r2SCAN predicts that a Li-for-Si substitution (next to 1 C) in Si7C (space group P-43m) (site fraction 1/28) has an electronic DOS in a window of about ±0.4 eV centered on the Fermi energy of 0.158 states/eV per atom.
PBEsol predicts that ordered Sn0.25Si0.125Ge0.625 (space group Ima2) has an electronic DOS in a window of about ±0.4 eV centered on the Fermi energy of 0.106 states/eV per atom.
LDA predicts that Sr2CaTa3O9 (space group P4/mmm) has an electronic DOS in a window of about ±0.4 eV centered on the Fermi energy of 0.225 states/eV per atom.
WC gives Hf4C3N (space group Pm-3m) an electronic DOS in a window of about ±0.4 eV centered on the Fermi energy of 0.180 states/eV per atom.
PBEsol predicts that a P-for-As substitution in SrAgNiAs2 (space group I-4m2) (biaxial ε_∥ = +2% on (001), 10% P) has an electronic DOS in a window of about ±0.4 eV centered on the Fermi energy of 0.387 states/eV per atom.
PBEsol predicts that Li substituting for Cu in lautite (CuAsS) (space group Pnma) (1 in 8) has an electronic DOS in a window of about ±0.4 eV centered on the Fermi energy of 0.076 states/eV per atom.
vdW-DF-C09 predicts that a Fe-for-Co substitution (site 3 of 3) in MnCo4Ni3 (space group P-4m2) (Fe doping level: 6.25%) has an electronic DOS in a window of about ±0.4 eV centered on the Fermi energy of 1.200 states/eV per atom, a spin polarisation of the electronic states near the Fermi level of -20.02 %, a net spin magnetisation per cell of 43.81 μB and a maximum local spin moment of 2.767 μB.
r2SCAN gives Ti2HfVGe4Si4 (space group C222) an electronic DOS in a window of about ±0.4 eV centered on the Fermi energy of 0.302 states/eV per atom.
PBEsol+D3 predicts that an As-for-S substitution (site 2 of 3) in ordered SnS1.5Te0.5 (space group P3m1) (site fraction 1/12) has an electronic DOS in a window of about ±0.4 eV centered on the Fermi energy of 0.302 states/eV per atom.
PBEsol gives an Al-for-Si substitution (next to 4 Si) in ordered Sn0.25Ge0.125Si0.625 (space group R3m) (site fraction 1/20) an electronic DOS in a window of about ±0.4 eV centered on the Fermi energy of 0.136 states/eV per atom.
r2SCAN gives bcc Fe (space group Im-3m) an electronic DOS in a window of about ±0.4 eV centered on the Fermi energy of 0.715 states/eV per atom, a spin polarisation of the electronic states near the Fermi level of -36.85 % and a maximum local spin moment of 2.680 μB. Experimentally, it has an ordered moment of 2.175 μB (α, for Fe, 300 K, spin moment).
PBE gives Hf4Co7Ge6 (space group Im-3m) an electronic DOS in a window of about ±0.4 eV centered on the Fermi energy of 0.452 states/eV per atom.
PBEsol predicts that a Te-for-Sb substitution in ordered In0.5Al0.5P0.5Sb0.5 (space group R3m) (site fraction 1/7) has an electronic DOS in a window of about ±0.4 eV centered on the Fermi energy of 0.157 states/eV per atom.
r2SCAN predicts that a Ge-for-Si substitution (next to 4 Si and 4 Zr) in ZrSi2 (space group Cmcm) (Ge doping level: 25%) has an electronic DOS in a window of about ±0.4 eV centered on the Fermi energy of 0.238 states/eV per atom.
LDA predicts that MoAs2 (space group I4/mmm) has an electronic DOS in a window of about ±0.4 eV centered on the Fermi energy of 0.632 states/eV per atom.
optB88-vdW gives an As-for-Ge substitution (site 2 of 3) in ordered WGe0.75Si1.25 (space group Amm2) (site fraction 1/6) an electronic DOS in a window of about ±0.4 eV centered on the Fermi energy of 0.197 states/eV per atom.